Task: estimate the GW (G0W0 from r2SCAN) result for CdInGaTe4 [I-4] (start: r²SCAN).
Answer: calculated band-gap energy 1.56 eV

Task: estimate the DFT-HSE06 result for CaCl3Ga [R-3, no. 148].
Answer: calculated band-gap energy 4.59 eV

Task: estimate the DFT-r2SCAN result for B4IrV3 [Pmmm, no. 47].
Answer: net magnetic moment μ 0.00 μB/atom

Task: estimate the r2SCAN+rVV10 result for Bi2MgSe4 [I-4m2, no. 119].
Answer: calculated band-gap energy 0.60 eV

Q: What does r2SCAN+rVV10 give for B2F7Rb [P1, no. 1]?
A: The D_calc is 2.84 g/cc, the E_hull (compound itself excluded from the hull) is 4 meV per atom and the cohesive energy of the solid is 5.14 eV/atom.

Task: estimate the r2SCAN+rVV10 result for BaSi6 [Cmcm].
Answer: spin polarization of the current (negative for minority spin) 0.0 %, rms Fermi velocity 6.68 10⁵ m/s, smallest principal plasma frequency 2.41 eV, ρλ product 19.5 10⁻¹⁶ Ω m², ρλ figure of merit along the optimum axis 9.5 10⁻¹⁶ Ω m² and worst-axis ρλ product 46.4 10⁻¹⁶ Ω m²

Q: What does DFT-PBEsol give for BaOP2Ti2 [P4/mmm, no. 123]?
A: The D_calc is 4.74 g/cc and the DOS at the Fermi level is 0.62 per eV per atom.

Task: estimate the DFT-r2SCAN result for BaK2O8W2 [R-3m, no. 166] (remark: without LO-TO splitting).
Answer: maximum zone-center phonon frequency (no LO-TO splitting) 950 cm^-1